Simulation summary

With HSE06 on r2SCAN geometries, we obtain for an O atom (bonded to 1 Ga and 3 Zn; 3.53 Å from the defect) at an O vacancy with one H 2.3 Å away (charge -1; as H on metal; the missing O was bonded to 1 Ga and 3 Zn; the metals nearest to the vacant site are Zn at 1.3 Å, Ga at 1.5 Å, Zn at 2.0 Å, Zn at 2.4 Å and Zn at 3.5 Å) in amorphous Ga-Zn oxide (Ga:Zn = 1:5) (remark: such values missed their lab check; a learned potential made the glass; metals trap two of the electrons, and in HSE06 such forms are almost never as stable as charge +1) an oxygen-17 quadrupolar coupling C_Q of 1.96 MHz.
With HSE06 on r2SCAN geometries, we obtain for an O atom (bonded to 4 In at 2.15 to 2.32 Å) in a-InGaO (In:Ga = 2:1) (quenched structure 4, no defects) (remark: such values missed their lab check; a learned potential made the glass) an oxygen-17 quadrupolar coupling C_Q of -1.79 MHz.
Calculations on an O atom (bonded to 1 Ga and 2 Zn; 2.19 Å from the defect) at interstitial H (charge -1; as a hydroxyl; nearest metals Zn at 2.4 Å, Zn at 2.4 Å, Zn at 2.6 Å, Zn at 2.7 Å and Zn at 3.2 Å) in a-GaZnO (Ga:Zn = 1:1) with HSE06 on r2SCAN geometries (remark: such values missed their lab check; a learned potential made the glass; metals trap two of the electrons; includes a lasting rearrangement of the glass) yield an oxygen-17 quadrupolar coupling C_Q of 4.76 MHz.
With r²SCAN, we obtain for an O atom (bonded to 1 In, 1 Ga and 2 Zn; 2.90 Å from the defect) at an O vacancy holding one H (charge +1; as H on metal; the missing O was bonded to 2 Ga and 1 Zn; nearest metals Ga at 1.7 Å, Zn at 2.2 Å, Ga at 2.2 Å, Zn at 2.8 Å and Ga at 3.2 Å) in amorphous indium gallium zinc oxide with an atomic ratio of In:Ga:Zn = 2:3:1 (remark: such values missed their lab check; a learned potential made the glass; includes a lasting rearrangement of the glass) an oxygen-17 quadrupolar coupling C_Q of 3.16 MHz and an EFG asymmetry parameter η of 0.73.